Formula & Symmetry & Method & Bulk modulus [GPa] \\
\hline
Ti2Ta4N3 & Cm & PET-OMAD-S (machine-learned potential) & 238 \\
ordered Mg₀.₅Cd₀.₅GeAs₂ & I4̄, No. 82 & PBEsol & 59 \\
SrMn₂H₆ & P6/mmm, No. 191 & HSE06 & 49 \\
La₂Ge₂Se & R3̄m, No. 166 & PET-OMAD-S (machine-learned potential) & 64 \\